ωB97M-V//ωB97X-D3(BJ) gives the vapor-phase elimination of atomic H from GeH(NH2)3 to give Ge(NH2)3 (remark: not checked against measurements) a bond dissociation energy at 0 K of 3.42 eV.
scalar-relativistic MP2 gives the argon–selenium neutral-atom pair in isolation (lowest electronic state found, head-on collision, vs. center-of-mass energy) (remark: not checked against measurements) a turning-point distance for a collision energy of 1000 eV of 0.528 Å.
ωB97M-V//r²SCAN+rVV10 gives CO over fluorinated m-HfO2(001) (7.6 F_br per nm²) (adsorbed as the whole molecule, 0.95 per square nanometre) (remark: not checked against measurements; one of several forms of this termination; the surface is metastable, as it has a lower form) an energy of adsorption, negative when adsorption is favorable of -0.57 eV.
transition-state theory on ωB97M-V//r²SCAN+rVV10 predicts that the reaction GaCl3(g) + H* → GaCl2* + HCl(g) (exchange with a surface group; the two bonds swap partners) at a surface Si atom on hydrogen-passivated silicon (111) surface (1.15 nm² simulation cell) (remark: not checked against measurements) has a base-10 logarithm of the per-site rate (s⁻¹, per free site) of barrier crossing from the gas at 1 Torr and 400 °C of -5.7, a base-10 logarithm of the per-site rate (s⁻¹, per free site) of barrier crossing from the gas at 1 Torr and 600 °C of -3.8, a base-10 logarithm of the per-site rate (s⁻¹, per free site) of barrier crossing from the gas at 1 Torr and 800 °C of -2.6, a base-10 logarithm of the per-site rate (s⁻¹, per free site) of barrier crossing from the gas at 1 Torr and 1000 °C of -1.7, a log10 k (s⁻¹) for barrier crossing from the adsorbed state, 400 °C of 1.4 and a log10 k (s⁻¹) for barrier crossing from the adsorbed state, 600 °C of 4.1.
r2SCAN gives a Fe atom occupying an Al lattice site (Fe_Al) in w-aluminum nitride (global-minimum configuration found for each charge state) (remark: not checked against measurements) a P_min (q = 0), lowest principal value of the elastic dipole tensor Pij (P > 0 for expansion) of 3.3 eV, a second-largest principal component of the elastic dipole tensor for charge state 0 (positive if the defect expands the lattice) of 3.5 eV and a largest principal value of the elastic dipole tensor in charge state 0 (positive for lattice expansion) of 3.5 eV.
rev-vdW-DF2//r²SCAN+rVV10 gives tetraisopropoxohafnium adsorbed on clean Cu(111) (1.48 nm² periodic slab model) (remark: this method missed its lab check on desorption) an adsorption energy of the intact molecule, negative when bound of -1.39 eV.
DD-RSH-CAM gives Cl on O's site in tetragonal PbTiO3 (space group P4mm) (on the 1b site with 1 Ti neighbours at a mean 1.76 Å) (remark: this method missed its lab check on levels) a photoluminescence linewidth at 300 K for recombination of a valence-band hole with the defect in charge state 0 of 0.70 eV.
RPBE//rev-vdW-DF2 predicts that SiCl2I* → SiCl2* + I* on the Si-terminated NiSi2(111) surface has an Ea from the adsorbed reactant of 0.84 eV.